## Ac$_2$AsP (space group P6$_3$/mmc)
r²SCAN+rVV10 results
density ρ: 7.17 g/cm^3
energy relative to competing phases: 101 meV per atom
energy of cohesion: 5.23 eV per atom